Crystal & Case & Functional & Remark & est. post-escape outward K.E. of Si (recoil energy 7.013 eV) [eV] & est. post-escape outward K.E. of Si (recoil energy 9.081 eV) [eV] \\
\hline
clean (100) surface of Si$_{0.5}$Ge$_{0.5}$ with a p(2×2) arrangement of buckled dimers & recoil ejection of Si from the surface, 0 K, 1.22 nm² cell, Si kicked outward along the normal, 2 Si-Si and 1 Si-Ge bonds to the surface, 0.94 Å below the topmost atom & r2SCAN molecular dynamics & not checked against measurements & 0.14 & 2.46 \\